Computed values

* Si(111)–SiO2 interface, Si atom (bonded to 4 O at 1.60 to 1.63 Å; 5.8 Å into the amorphous SiO2 from the interface) in a stack: HSE06 ΔSCF (remark: atoms' shifts narrowly missed their lab check; one small model of the interface; the frozen core made Si's shifts 12% too large in test molecules; includes this model's interface dipole) core-level Si 2p binding-energy shift (relative to the mean line inside the Si) 3.89 eV